La2O(CN2)2 (C2/c) was studied in r²SCAN, where its formation enthalpy equals -1.5 eV per atom.

AgYTe2 (P3m1) was studied in r2SCAN+rVV10, where its formation enthalpy equals -1.1 eV per atom.